Simulation summary

We ran GGA-PBEsol on WHf₂Si₂Ge [Cmmm] (remark: doubtful: it relaxed to a cell whose proportions differ from the given one's by over 8%) and found that its bulk modulus B0 is 155 GPa.
When WZn7 [Fm-3m] is calculated with PET-OMAD-S (machine-learned potential), the bulk modulus B0 is 116 GPa.
When BiIn₄As₂Sb [P-4m2] is calculated with MACE-MPA-0 (machine-learned potential), the bulk modulus B0 is 43 GPa.
When Fe4IrNiGe2 [P-4m2] is calculated with MACE-MPA-0 (machine-learned potential) (remark: doubtful: it relaxed to a cell whose proportions differ from the given one's by over 8%), the bulk modulus B0 is 187 GPa.
When Mn₄Se₂STe [I-42m] is calculated with PET-OMat-S (machine-learned potential) (remark: not the ground state), the bulk modulus B0 is 42 GPa.
When AlIrZrMg [F-43m] is calculated with LDA, the bulk modulus B0 is 160 GPa.
When GaYO₃ [Pm-3m] is calculated with GGA-PBEsol, the bulk modulus B0 is 201 GPa.
We ran LDA on WMnN₂ [P6₃/mmc] and found that its bulk modulus B0 is 330 GPa.
We ran PET-OMat-S (machine-learned potential) on CuErGe [P6₃/mmc] and found that its bulk modulus B0 is 92 GPa.
When RbIBr6 [R-3m] is calculated with PET-MAD-S 1.6 (machine-learned potential), the bulk modulus B0 is 10 GPa.
We ran SevenNet-l3i5 (machine-learned potential) on RuGaF6 [R-3] and found that its bulk modulus B0 is 37 GPa.
When HgPbS₂ [C2/m] is calculated with MACE-MPA-0 (machine-learned potential), the bulk modulus B0 is 55 GPa.
We ran PET-OMat-S (machine-learned potential) on Ir₆CoRu [P4/mmm] and found that its bulk modulus B0 is 297 GPa.
When Fe2CoPdNi4 [P4/mmm] is calculated with GGA-PBEsol, the bulk modulus B0 is 217 GPa.
When Pd₃AgNb₆ [Amm2] is calculated with PET-OMat-S (machine-learned potential), the bulk modulus B0 is 161 GPa.
We ran MACE-MPA-0 (machine-learned potential) on Sc₄O₃ [I4/mmm] and found that its bulk modulus B0 is 162 GPa.
We ran PET-OMAD-S (machine-learned potential) on Cd₄PdCa₅ [P4/mmm] and found that its bulk modulus B0 is 40 GPa.
When GaNbTiC [Pm] is calculated with PET-MAD-S 1.6 (machine-learned potential), the bulk modulus B0 is 155 GPa.
When Zr2CuAs2 [P63/mmc] is calculated with r²SCAN, the bulk modulus B0 is 132 GPa.
When IrSi₂ [Fm-3m] is calculated with BEEF-vdW, the bulk modulus B0 is 177 GPa.
When ScNaTe₂ [P6₃/mmc] is calculated with SevenNet-0 (machine-learned potential), the bulk modulus B0 is 31 GPa.
We ran GAM on BiCuCs₂Cl₆ [I4/mmm] (at the lattice parameters of Cs₂CuAuCl₆) and found that its bulk modulus B0 is 25 GPa.
We ran PET-OMat-S (machine-learned potential) on MnPtNi2 [P4/mmm] and found that its bulk modulus B0 is 166 GPa.
When Co8Mn3FeGa4 [Pm-3m] is calculated with SevenNet-0 (machine-learned potential), the bulk modulus B0 is 179 GPa.